Computed values

Task: estimate the DD-PBE0 on HSE06 geometries result for F on O's site next to In on Sn's site in rutile SnO2 (P42/mnm) (charge +1, spin 1/2, about Cs symmetry, nucleus: Sn with 6 O at 2.04 to 2.09 Å, 4.79 Å from the atom with the most spin, mean of 2 alike) (remark: the isotropic part lacks core polarization).
Answer: ¹¹⁹Sn isotropic hyperfine parameter 16.6 MHz and anisotropic part (A∥ − a)/2 of the ¹¹⁹Sn hyperfine interaction -0.91 MHz